Crystal, Space group, Case, Theory, Result, measured
pseudobrookite-type Ti3O5, -, -, r2SCAN, calculated density 4.02 g/cm^3; formation energy with respect to competing phases 5 meV per atom; total density of states (TDOS) at E_F 0.33 per eV per atom, "Ti3O5 (monoclinic, C2/m): density 4.24 g/cm³ (theoretical density)"
Ta8MnB18, R-3m, -, r2SCAN, calculated density 11.52 g/cm^3; formation energy with respect to competing phases 60 meV per atom; cohesive energy (E_coh) 7.26 eV per atom; total density of states (TDOS) at E_F 0.25 per eV per atom, -
intermetallic Fe3CoAl4, P4/mmm, -, r2SCAN, calculated density 5.66 g/cm^3; formation energy with respect to competing phases 15 meV per atom; cohesive energy (E_coh) 4.44 eV per atom; total density of states (TDOS) at E_F 0.23 per eV per atom, -
Cr5CoGa3, I4mm, -, r2SCAN, calculated density 7.36 g/cm^3; cohesive energy (E_coh) 3.48 eV per atom; total density of states (TDOS) at E_F 0.352 per eV per atom, -
CuIn3Te5, P21, -, r²SCAN+rVV10, calculated density 5.85 g/cm^3; formation energy with respect to competing phases 5 meV per atom; cohesive energy (E_coh) 3.11 eV per atom, "CuIn3Te5 (sphalerite, F-43m): density 5.94 g/cm³ (experimental, not X-ray)"
SnMo2O6, C2/c, -, r²SCAN+U+rVV10, calculated density 6.07 g/cm^3; formation energy with respect to competing phases 188 meV per atom; total density of states (TDOS) at E_F 0.08 per eV per atom, -
nickel chromium zirconium oxide (NiCr2ZrO6), P2/c, -, r²SCAN+U, calculated density 5.77 g/cm^3; formation energy with respect to competing phases 45 meV per atom, -
tantalum nickel selenide (Ta5Ni4Se2), I4/mmm, -, r²SCAN+rVV10, calculated density 12.31 g/cm^3; formation energy with respect to competing phases 123 meV per atom; cohesive energy (E_coh) 6.42 eV per atom; total density of states (TDOS) at E_F 0.76 per eV per atom, -
iron gallium germanide (Fe6GaGe), P4/mmm, -, r2SCAN, calculated density 8.19 g/cm^3; formation energy with respect to competing phases 49 meV per atom; cohesive energy (E_coh) 4.39 eV per atom; total density of states (TDOS) at E_F 0.54 per eV per atom, -
TiRuO4, I41md, -, r²SCAN+U, calculated density 5.58 g/cm^3; formation energy with respect to competing phases 41 meV per atom; total density of states (TDOS) at E_F 0.07 per eV per atom, -
cobalt nickel phosphide (CoNi2P), P-4, -, r²SCAN+rVV10, calculated density 8.17 g/cm^3; formation energy with respect to competing phases 45 meV per atom; cohesive energy (E_coh) 4.97 eV per atom; total density of states (TDOS) at E_F 0.59 per eV per atom, -
Nb4C3N, R-3m, -, r2SCAN, calculated density 7.89 g/cm^3; cohesive energy (E_coh) 7.47 eV per atom; total density of states (TDOS) at E_F 0.269 per eV per atom, -
indium oxide (InO), P63/mmc, no spin, r2SCAN, calculated density 6.59 g/cm^3; cohesive energy (E_coh) 4.07 eV per atom; total density of states (TDOS) at E_F 0.029 per eV per atom, -
CoPd5ZnS2, I-4m2, -, r2SCAN, calculated density 8.70 g/cm^3; formation energy with respect to competing phases 70 meV per atom; cohesive energy (E_coh) 3.95 eV per atom; total density of states (TDOS) at E_F 0.56 per eV per atom, -
nickel oxide (Ni3O4), Imma, -, r²SCAN+U, calculated density 5.83 g/cm^3; formation energy with respect to competing phases 57 meV per atom; total density of states (TDOS) at E_F 0.33 per eV per atom, -
indium boride (In9B), P-31m, -, r2SCAN, calculated density 7.03 g/cm^3; formation energy with respect to competing phases 206 meV per atom; cohesive energy (E_coh) 2.57 eV per atom; total density of states (TDOS) at E_F 0.40 per eV per atom, -